Calculated properties

Task: estimate the r²SCAN+rVV10 result for K₂ScP₂S₇ in #2.
Answer: effective mass mn* for electrons 5° away from [101] 1.0 m₀, effective mass mn* for electrons 29° away from [111̄] 2.9 m₀ and conduction-band effective mass 7° off the ac-plane normal 17 m₀

Q: What does r²SCAN+rVV10 give for CeTeS in #62?
A: The cell volume per atom is 25.0 Å^3/atom.

Task: estimate the r²SCAN+rVV10 result for K₃YAc₂S₆ in #12.
Answer: distance to the convex hull 16 meV per atom, E_coh 4.95 eV per atom, density 4.07 g/cm^3 and formation energy per atom including spin-orbit coupling -2.180 eV per atom

Q: What does r²SCAN+U give for TlPb₂PuCl₈ in #10?
A: The onset of opposite-spin states below the top of the valence band is 0.67 eV and the CBM offset between the two spin channels is 1.01 eV.

Task: estimate the r²SCAN shifted to the HSE06 gap result for CuSb(PO4)2 in P21/m.
Answer: static index of refraction (electronic only) 3.16, electronic contribution to the dielectric constant 10.0, long-wavelength birefringence 2.321, birefringence value (Δn) at λ = 589 nm 1.582, absorption threshold for vertical transitions at α = 1 μm⁻¹ 1.06 eV and computed onset energy in excess of the band gap Eg 0.06 eV

Q: What does r²SCAN+rVV10 give for C₁₃H₁₆N₂O₃Pd in #2?
A: The conduction-band effective mass is 6.50 m₀.

Q: What does r²SCAN+rVV10 give for CsGdSe2 in R-3m?
A: The electron density-of-states effective mass is 0.97 m₀, the effective conduction band density of states (300 K) is 2.4e+19 cm⁻³, the energy separation to the next conduction band of the same spin is 0.27 eV, the mh is 0.84 m₀, the hole DOS effective mass is 1.6 m₀ and the hole effective density of states (Nv) at 300 K is 5e+19 cm⁻³.

Task: estimate the hybrid DFT (HSE06) result for CsGd2CuTeS3 in Cmcm.
Answer: computed energy gap 2.12 eV

Task: estimate the r²SCAN shifted to the HSE06 gap result for MgZn₂F₆ in #162.
Answer: ordinary-ray index of refraction at a wavelength of 589 nm 1.48 and refractive index nc at 589 nm 1.46

Task: estimate the DFT (r2SCAN) result for CuAu₄Al in #65.
Answer: ε″ (interband, 3 eV) 6.2 and ε″ (interband, 5 eV) 4.5

Task: estimate the DFT (r2SCAN) result for SrZr(PO4)2 in P-3m1.
Answer: electron density-of-states effective mass 0.93 m₀, effective conduction band density of states (300 K) 2.3e+19 cm⁻³, energy separation to the next conduction band 0.52 eV, mh 7.5 m₀, hole DOS effective mass 7.3 m₀ and hole effective density of states (Nv) at 300 K 5e+20 cm⁻³

Task: estimate the r²SCAN+rVV10 result for TlGdMnSe₃ in #63.
Answer: average QTAIM charge of Tl 0.61 e, average QTAIM charge of Gd 1.83 e, average QTAIM charge of Mn 1.01 e and average QTAIM charge of Se -1.15 e

Q: What does r²SCAN+rVV10 give for BaBi3Sb in P-1?
A: The average Bader volume of Ba is 29.3 Å3, the average Bader volume of Bi is 35.7 Å3 and the average Bader volume of Sb is 38.4 Å3.

Task: estimate the DFT (r2SCAN) result for ZrRh₂Cu in #225.
Answer: ε″ (interband, 3 eV) 20 and ε″ (interband, 5 eV) 12

Q: What does DFT (r2SCAN) give for TmPdSn in #62?
A: The product of resistivity and electron mean free path along the least favourable axis is 26.8 ×10⁻¹⁶ Ω m².

Q: What does r²SCAN+rVV10 give for SrCoGa in #129?
A: The ε″ (interband, 3 eV) is 9.2 and the ε″ (interband, 5 eV) is 5.2.

Task: estimate the DFT (r2SCAN) result for Ca₂Ag₅Zn₄ in #69.
Answer: ε″ (interband, 0.5 eV) 116, ε″ (interband, 0.75 eV) 68, ε″ (interband, 1 eV) 43, ε″ (interband, 1.25 eV) 23, ε″ (interband, 1.5 eV) 17 and ε″ (interband, 2 eV) 9.1

Task: estimate the DFT (r2SCAN) result for Nd₂WO₆ (neodymium oxytungstate) in #15.
Answer: average Bader volume of Nd 16.2 Å3, average Bader volume of W 9.7 Å3 and average Bader volume of O 14.0 Å3

Task: estimate the DFT (r2SCAN) result for Th3Al2 in P4/mbm.
Answer: 6d orbital population per Th atom (occupied states) 3.0, centroid of the occupied Th 6d PDOS (EF = 0) -1.45 eV, 5f orbital population per Th atom (occupied states) 0.4, centroid of the occupied Th 5f PDOS (EF = 0) -0.85 eV, 3p orbital population per Al atom (occupied states) 1.9 and centroid of the occupied Al 3p PDOS (EF = 0) -1.72 eV

Q: What does DFT (r2SCAN) give for CaFe2O4-type BaDy₂O₄?
A: The energy spacing of the two uppermost valence bands is 0.00 eV.

Q: What does DFT (r2SCAN) give for RbCa₂ReN₄ in #31?
A: The hole effective mass along [001] is 4.5 m₀, the hole effective mass along the a axis is 4.5 m₀ and the hole effective mass along b is 24 m₀.

Task: estimate the r²SCAN+U shifted to the HSE06 gap result for CrSb(SeO₃)₄ in #14.
Answer: absorption threshold for vertical transitions at α = 1 μm⁻¹ 4.35 eV, computed onset energy in excess of the band gap Eg 0.39 eV, absorption threshold for vertical transitions at α = 10 μm⁻¹ 5.53 eV, 589 nm absorption coefficient due to k-conserving transitions 0.00 per μm and ideal solar cell efficiency for a 0.5 μm thick absorber with direct absorption only 0.0 %

Task: estimate the DFT (r2SCAN) result for Pm₆WO₁₂ in #148.
Answer: electron density-of-states effective mass 14 m₀, effective conduction band density of states (300 K) 1.3e+21 cm⁻³, energy separation to the next conduction band 0.05 eV, mh 3.5 m₀, hole DOS effective mass 11 m₀ and hole effective density of states (Nv) at 300 K 9e+20 cm⁻³

Q: What does DFT (r2SCAN) give for Y6Mg23Rh in Fm-3m?
A: The Y 4d projected DOS at the Fermi level (states/eV per Y atom) is 1.64 and the Rh 4d projected DOS at the Fermi level (states/eV per Rh atom) is 0.25.

Task: estimate the DFT (r2SCAN) result for Pd₅AgSb in #123.
Answer: ε″ (interband, 3 eV) 10 and ε″ (interband, 5 eV) 4.5

Task: estimate the r²SCAN+rVV10 result for C6H13NO3 in P-1.
Answer: second-order elastic constant C24 -1.4 GPa, second-order elastic constant C25 1.5 GPa, second-order elastic constant C26 -1.1 GPa, second-order elastic constant C34 -1.7 GPa, second-order elastic constant C35 -0.2 GPa and second-order elastic constant C36 -0.4 GPa

Q: What does DFT (r2SCAN) give for NbNi₉Ge₂ in #123?
A: The cell volume per atom is 11.4 Å^3/atom.

Q: What does DFT (r2SCAN) give for RbLu2CuSe3S in Cmcm?
A: The electron density-of-states effective mass is 0.76 m₀, the effective conduction band density of states (300 K) is 1.7e+19 cm⁻³, the energy separation to the next conduction band is 0.03 eV, the mh is 1.1 m₀, the hole DOS effective mass is 1.2 m₀ and the hole effective density of states (Nv) at 300 K is 3.4e+19 cm⁻³.

Q: What does DFT (r2SCAN) give for La7ScAl8O24 in Pm-3m?
A: The nearest-neighbour bond length d(Al–O) is 1.87 angstrom, the nearest-neighbour bond length d(Sc–O) is 2.62 angstrom and the nearest-neighbour bond length d(La–O) is 2.65 angstrom.

Q: What does DFT (r2SCAN) give for the 121Sb Mössbauer effect in CaPd₆Sb₄ in #187?
A: The ⟨δ⟩ relative to InSb is 0.94 mm/s.

Task: estimate the r²SCAN+rVV10 result for YAgSe₂ in #156.
Answer: computed energy gap 2.06 eV

Task: estimate the DFT (r2SCAN) result for VMoFe₂ in #123.
Answer: lightness (L*) 77, a* (CIELAB colour) 4, colour coordinate b* 0.00 and chroma in the CIE L*a*b* colour space 4